First-principles data

r²SCAN gives RuPt [R-3m, #166] a volume per atom of 14 Å³/atom.

r²SCAN predicts that an Al-on-Ni substitution (Al<sub>Ni</sub>) (site 2 of 3) in Y<sub>2</sub>Ni<sub>4</sub>ZnGe<sub>3</sub> [C222, #21] (1-in-12 replacement) has a cell length a of 5.719 Å, a lattice parameter b of 5.676 Å, a lattice constant c of 9.790 Å, a mean dopant–neighbour distance over the 4 closest atoms of 2.523 Å and a ΔV<sub>atom</sub>/V<sub>atom</sub> of 1.159 %.

DSH predicts that a Cu-on-Mg substitution (Cu<sub>Mg</sub>) in MgCdS<sub>2</sub> [P-4m2, #115] (1-in-8 replacement) has a computed electronic gap between occupied and empty levels of 3.801 eV, a total magnetic moment per cell of 1 Bohr magnetons and a maximum local spin moment of 0.879 Bohr magnetons.

DFT-LDA predicts that NiAg<sub>2</sub>Cu<sub>2</sub>Ir<sub>2</sub> [Cm, #8] (remark: doubtful: it includes the strain energy of another functional's geometry) has a ΔH<sub>f</sub> of 0.3 eV atom⁻¹.

r2SCAN+rVV10 gives a freestanding sheet of In<sub>2</sub>SSe<sub>2</sub> [C2/m, #12] (1-layer) a CBM depth below vacuum of 4.5 eV.

HSE06+D3(BJ) gives a freestanding sheet of Zr<sub>4</sub>TaS<sub>10</sub> [C2/m, #12] (1-layer) an electronic DOS in a window of about ±0.2 eV centered on the Fermi energy of 0.198 states/eV per atom.

rVV10 gives Mn<sub>2</sub>NiO<sub>8</sub> [P-3, #147] a directional harmonic mean hole mass ⟨1/m<sub>h</sub>*⟩⁻¹ of 1.462 m0, an isotropic shear modulus μ (Hill approximation) of 22.21 GPa, a VRH Young's modulus of 52.21 GPa, a single-crystal elastic constant C11 of 67.38 GPa, a single-crystal elastic constant C12 of -0.80 GPa and a single-crystal elastic constant C13 of 18.36 GPa.

BLYP predicts that neutral antisite Cu on the Ta sublattice (Cu<sub>Ta</sub>) in TaCuGe<sub>2</sub> [P4/nmm, #129] (32-atom supercell) has an electronic DOS in a window of about ±0.4 eV centered on the Fermi energy of 0.255 states/eV per atom.